Calculated properties

| compound | system | theory | remark | binding energy of F referenced to interstitial F (2.7 Å into the amorphous Al2SiO5), Fermi energy at the VBM of GaN, positive = bound [eV] | E_bind(F) referenced to F interstitial 2.7 Å deep in a-Al2SiO5, EF = (EV + EC)/2 of GaN, positive for binding [eV] |
|---|---|---|---|---|---|
| an O vacancy with added F near the interface of Al2SiO5 on GaN(0001) | 0.8 Å into the amorphous Al2SiO5 from interface 1, the Ga face, (0001), of GaN against Al2SiO5 | r²SCAN | one site in one model; a lower structure may be missing; not checked against measurements | 1.93 | 1.93 |